formula, theory, remark, optical dielectric constant, static dielectric constant
amorphous Zr68Al32 oxide, r2SCAN+rVV10, a learned potential made the glass, 4.19, 18.9
non-crystalline (In2O3)0.434(WO3)0.264(Al2O3)0.116(SiO2)0.186, r2SCAN+rVV10, a learned potential made the glass, 3.68, 13.1